[r2SCAN+D3(BJ)] Ga4Se3S [P3m1], +1.2% shear strain between [11-20] and [0001]: mean distance to the nearest neighbour = 2.419 Å, shortest distance from S to its first shell of neighbours = 2.366 Å, longest distance from S to its first shell of neighbours = 2.368 Å
[r²SCAN] Ga₂Sb₃N₄As [No. 44], on the lattice of Ga2Al3N4As: mean distance to the nearest neighbour = 1.971 Å, mean distance from the Sb site to its first shell of neighbours = 2.043 Å